Computed values

r2SCAN on r2SCAN+rVV10 geometries predicts that an isolated slab with 8 metal-atom layers built from bulk P42/nmc ZrO2 in the (112) orientation (indexed on a 3.6 × 3.6 × 5.2 Å cell, with 5 H2O taken up on each face per 37 Å² cell) (remark: the same calculation in r2SCAN+rVV10 missed its lab check; the bare film is only metastable; it may have no barrier to the lower form; only metastable) has an E_ads per H2O on the clean slab (negative if exothermic) of -1.125 eV.

LAK on r2SCAN geometries predicts that an In atom (bonded to 5 O; 2.67 Å from the defect) at interstitial H (charge +1; as a hydroxyl; nearest metals Zn at 2.4 Å, Ga at 2.5 Å, Ga at 2.5 Å, In at 2.7 Å and In at 2.8 Å) in amorphous In-Ga-Zn oxide (In:Ga:Zn = 1:4:1) (remark: such values missed their lab check, which had only other elements; a learned potential made the glass) has a ¹¹⁵In quadrupolar coupling constant C_Q of -88 MHz.

r²SCAN gives an O atom (bonded to 4 In; 2.99 Å from the defect) at an O vacancy holding one H (charge -1; as H on metal; the missing O was bonded to 4 In; nearest metals In at 1.9 Å, In at 2.0 Å, In at 2.3 Å, In at 2.9 Å and Zn at 3.7 Å) in a-InZnO (In:Zn = 5:1) (remark: such values missed their lab check; a learned potential made the glass; it may ionize in a larger cell; metals trap two of the electrons, and in HSE06 such forms are almost never as stable as charge +1) a ¹⁷O quadrupolar coupling constant C_Q of -2.18 MHz and a quadrupolar asymmetry parameter ηQ of 0.24.

HSE06 on r2SCAN+rVV10 geometries gives 2H-MoTe2 (space group P63/mmc) doped with 1.6×10²¹ cm⁻³ nitrogen occupying 6.25% of the tellurium sites (bulk layered crystal, periodic array of neutral dopants, at the undoped r2SCAN+rVV10 lattice, no spin-orbit coupling) (remark: not checked against measurements) a calculated bandgap of the undoped material of 1.180 eV and a calculated change in the gap between the host-like VBM and CBM on doping of 0.529 eV.

r²SCAN gives rutile GeO2 (P42/mnm) with Zr on 6.25% of the Ge sites (2.2×10²¹ cm⁻³) (periodic array of neutral dopants, at the undoped r2SCAN lattice, no spin-orbit coupling) (remark: not checked against measurements) a mean energy of the lowest Zr d resonance in the conduction band relative to the VBM of 4.41 eV, a bottom of the first Zr d level in the conduction band relative to the valence band top of 4.28 eV, an upper edge of the lowest Zr d resonance inside the conduction band, referenced to the VBM of 4.61 eV, a filling of the lowest Zr d level in the conduction band of 0.0 % and a localisation on the Zr atom of the lowest Zr d band in the conduction band of 62 %.

RPBE ΔSCF on r2SCAN+rVV10 geometries gives a surface Mo atom (bonded to 10 Mo, and to 2 C of the adsorbate; 0.2 Å above the adsorbate-free surface's top heavy atom) beside intact adsorbed HfCp(NMe2)3 on clean Mo(110) surface (coverage 0.89 per nm²) (remark: its lab check passed, but had no case like this; partly dissociated, with a bond stretched by over 18%) a Mo 3d5/2 BE (vs. EF, one-point calibration to experiment) of 227.95 eV and a Mo 3d5/2 BE shift from the substrate signal of 0.05 eV.

PBE0-D3(BJ)/SMD//B3LYP-D4 predicts that HF-mediated Si–N bond cleavage in the Si(NH2)2(OH)-NHSiH3 cluster model of SiN_x in water (1 further explicit water, etchant at 1 mol/L, associative path) (remark: this method missed its lab check; probably overstates the barrier, as another protonated group would leave first; ωB97M-V's Si-N barriers are far below those from measured etch rates) has a free energy of activation ΔG_act (25 °C, max. rise from reactants or any prior minimum) of 68.6 kJ/mol and a log10 k (Eyring, per bond, k in s⁻¹, 25 °C, 1 M etchant) of 0.8.

r2SCAN+rVV10 + harmonic transition-state theory on rescaled r2SCAN geometries and vibrations gives migration of the Ar interstitial in Pd (No. 225) (at rest Ar takes a site of Pd and pushes that atom out, under 1 bar of Ar, as if the solution stayed dilute and no compound formed) (remark: not checked against measurements; run without spin, though r2SCAN would give the crystal moments; the small cell strains the interstitial, raising its energy; the small cell strains the saddle, raising its energy; a lower path may have been missed; reaching this path from the most stable site may cost more) a log10 permeability in atoms/(m·s) at 100 °C of -101.7, a log10 permeability in atoms/(m·s) at 400 °C of -49.2 and a log10 permeability in atoms/(m·s) at 800 °C of -24.9.

r2SCAN with semicore states predicts that a Ga atom (bonded to 5 O at 1.86 to 2.19 Å) in non-crystalline Ga2O3 (defect-free, quenched sample 6) (remark: such values missed their lab check; a learned potential made the glass) has a C_Q(⁷¹Ga) of 9.2 MHz.

HSE06 on r2SCAN+rVV10 geometries predicts that an unsupported (001) nanosheet comprising 6 cationic layers of orthorhombic Pca21-HfO2 (polar axis c, with 2 HF taken up on each face per 26 Å² cell, faces named by its polarization as cut) (remark: not checked against measurements; the film left that phase as it relaxed, and what it became depends on the search; sensitive to the arrangement of H; the k-mesh can miss a band edge) has an electron affinity of the positive polar surface of 1.33 eV.

PBEsol on HSE06 geometries gives vanadium replacing Si adjacent to P replacing Si in 4H-CSi (4H polytype, charge +1, spin 1/2, on the quasi-cubic site of Si and the quasi-cubic site of Si, about C1 symmetry, nucleus: C with 3 Si at 1.87 to 1.88 Å and 1 V at 1.98 Å, 1.98 Å from the atom with the most spin) an A_iso(¹³C) of -15.3 MHz, a dipolar ¹³C hyperfine coupling constant T (A∥ = a_iso + 2T) of 0.82 MHz and a Voronoi spin population of the atom of -0.001 electrons.

HSE06+D3(BJ)//r2SCAN+rVV10 gives an isolated Cr adatom on the clean p(2×2) buckled-dimer Si(100) surface (remark: the same calculation in r2SCAN+rVV10 missed its lab check on metal adatoms; the adatom is metastable, as it's lower once it enters or rearranges the surface; D3's coefficients switch near this geometry) an energy of adsorption from the free atom (negative for stable adsorption) of -2.471 eV.